{"compound": "beta-N4Si3", "system": "missing nitrogen atom (v_N), charge -2, spin 1/2, on the N site with 3 Si at a mean 1.74 Å, about Cs symmetry, nucleus: N with 3 Si at 1.71 to 1.81 Å, 3.79 Å from the atom with the most spin, mean of 2 alike", "method": "DD-PBE0 on HSE06 geometries", "¹⁴N isotropic hyperfine coupling constant [MHz]": 3.81, "¹⁴N anisotropic hyperfine constant b (A∥ = a + 2b) [MHz]": 0.45, "¹⁴N NQCC [MHz]": -2.38, "∫(ρ↑ − ρ↓) dV over the atom's Voronoi cell [electrons]": 0.014}
{"compound": "gallium nitride (GaN)", "system": "missing gallium atom paired with aluminum at the gallium position (v_Ga–Al_Ga), charge -2, spin 1/2, about C1 symmetry, nucleus: N with 4 Ga at 1.94 to 1.96 Å, 2.97 Å from the atom with the most spin", "method": "HSE06", "¹⁴N isotropic hyperfine coupling constant [MHz]": 4.90, "¹⁴N anisotropic hyperfine constant b (A∥ = a + 2b) [MHz]": 2.03, "¹⁴N NQCC [MHz]": -0.05, "∫(ρ↑ − ρ↓) dV over the atom's Voronoi cell [electrons]": 0.035, "s-projected spin magnetization within the atom's PAW sphere [electrons]": 0.002, "p-orbital spin population in the atom's PAW sphere [electrons]": 0.026}